Computed values

Crystal  Space group  Case  Method  Work function φ [eV]
Ni₃Na₂O₅  #12  (10-2) surface plane  r2SCAN+U+rVV10  4.5
OsZr  #221  (211) surface plane  r2SCAN meta-GGA  3.4
CoMn₃Si  #198  (201) surface plane  r2SCAN meta-GGA  4.4
Sr2As  I4/mmm  (100) surface  r2SCAN meta-GGA  2.5
Cu2Al3  P-3m1  (01-11) surface  r2SCAN meta-GGA  4.2
WV₄Ti  #12  (010) surface plane  r2SCAN meta-GGA  4.6
Sn₂Ni₄Sr  #140  (101) surface plane, no spin  r2SCAN meta-GGA  3.6
Sc₃S₂  #186  (10-10) surface plane  r2SCAN+rVV10  3.1
CoFe₄Sm  #187  (11-21) surface plane  r2SCAN meta-GGA  3.8
PbPd₂La₂  #127  (201) surface plane  r2SCAN meta-GGA  3.2
full-Heusler SnFeRh₂  #225  (110) surface plane  r2SCAN meta-GGA  4.6
Cu₇Ni₅  #65  (010) surface plane  r2SCAN meta-GGA  4.5
Lu3Pt4  R-3  (10-10) surface  r2SCAN meta-GGA  3.5
MoHfO₄  #14  (011) surface plane  r2SCAN+rVV10  4.9
Bi₃TeS₆  #11  (10-1) surface plane  DFT-LDA  5.2
L10 IrTi  -  (211) surface plane  r2SCAN meta-GGA  4.0